DFT results

According to vdW-DF-cx, the AuAg(001) surface (Pmma, No. 51) (film 5.0 angstroms in thickness) (remark: doubtful: it includes the strain energy of another functional's geometry) has a surface formation energy of 1.34 J/m².